Calculated properties

We ran r2SCAN on an O atom (bonded to 2 In and 2 Zn; 3.42 Å from the defect) at interstitial H (charge -1; as a hydroxyl; nearest metals Zn at 2.4 Å, Ga at 2.5 Å, In at 2.5 Å, In at 2.8 Å and Ga at 3.2 Å) in underdense amorphous InGaZnO$_{4}$ of density 5.53 g/cm³ (remark: not checked against measurements; a learned potential made the glass; metals trap two of the electrons, and in HSE06 such forms are almost never as stable as charge +1; includes a lasting rearrangement of the glass; without the cell's charged background, about 0.2 eV higher per unit of positive charge; with the core hole its sign may differ) and found that its ΔE$_{B}$(O 1s, initial state) with respect to the pristine-film O average is -0.32 eV and its ΔE$_{B}$(O 1s, initial state) with respect to the same site in the defect-free cell is 0.03 eV.